DFT results

A neutral vacancy on the gold sublattice (V_Au) (site 3 of 3) in La2Au4AgGe3 in P-4m2 (30-atom supercell, referenced to the pure elements) was studied in GGA-PBEsol, where its formation enthalpy equals 0.40 eV.

Within optB86b-vdW, a neutral In vacancy in Mg3La3AuIn2 in P31m (27-atom cell, from the pure elements) (remark: doubtful: it includes the strain energy of another functional's geometry) is found to have a formation enthalpy of 2.03 eV.